Simulation summary

- La5Ru2Pt2 (space group Cmce): DFT (r2SCAN) hyperbolic spectral bandwidth Δ(ħω) 0.00 eV, average imaginary part of the interband relative permittivity (800–2500 nm) 47
- AuSc2Zn3 (space group #25): DFT (r2SCAN) hyperbolic spectral bandwidth Δ(ħω) 0.00 eV, average imaginary part of the interband relative permittivity (800–2500 nm) 36
- Zr2PdPtAl2 (space group P-6m2): DFT (r2SCAN) hyperbolic spectral bandwidth Δ(ħω) 0.00 eV, average imaginary part of the interband relative permittivity (800–2500 nm) 33
- CuPdTe3 (space group P21/m): r2SCAN+rVV10 hyperbolic spectral bandwidth Δ(ħω) 0.00 eV, average imaginary part of the interband relative permittivity (800–2500 nm) 48
- Bi6CaPd6 (space group #71): DFT (r2SCAN) hyperbolic spectral bandwidth Δ(ħω) 0.00 eV, average imaginary part of the interband relative permittivity (800–2500 nm) 43
- Ca2ScZn3 (space group #65): DFT (r2SCAN) hyperbolic spectral bandwidth Δ(ħω) 0.00 eV, average imaginary part of the interband relative permittivity (800–2500 nm) 24
- AgCu3Mg4 (space group #123): DFT (r2SCAN) hyperbolic spectral bandwidth Δ(ħω) 0.00 eV, average imaginary part of the interband relative permittivity (800–2500 nm) 16
- Mg7YZn5 (space group #44): DFT (r2SCAN) hyperbolic spectral bandwidth Δ(ħω) 0.00 eV, average imaginary part of the interband relative permittivity (800–2500 nm) 61
- CaAg2ZnGa (space group Imm2): DFT (r2SCAN) hyperbolic spectral bandwidth Δ(ħω) 0.00 eV, average imaginary part of the interband relative permittivity (800–2500 nm) 35
- BaRhP (space group Cmce): DFT (r2SCAN) hyperbolic spectral bandwidth Δ(ħω) 0.00 eV, average imaginary part of the interband relative permittivity (800–2500 nm) 16
- AgCa2NRu (space group #123): DFT (r2SCAN) hyperbolic spectral bandwidth Δ(ħω) 0.00 eV, average imaginary part of the interband relative permittivity (800–2500 nm) 29
- AgMg4Pt (space group #12): DFT (r2SCAN) hyperbolic spectral bandwidth Δ(ħω) 0.00 eV, average imaginary part of the interband relative permittivity (800–2500 nm) 34